AgNiF3 (R-3) by r²SCAN → D<sub>calc</sub> 5.55 g/cm³, formation energy ΔE<sub>cp</sub> relative to the most competing phases 33 meV/atom, cohesive energy of the solid 3.83 eV atom⁻¹
BaTe (No. 63) by GGA-PBE → D<sub>calc</sub> 5.34 g/cm³, formation energy ΔE<sub>cp</sub> relative to the most competing phases 111 meV/atom, cohesive energy of the solid 3.86 eV atom⁻¹; vs experiment: BaTe (Fm-3m): density = 5.13 g/cm³ (298 K), cohesive energy = 707 kJ/mol (heats of formation)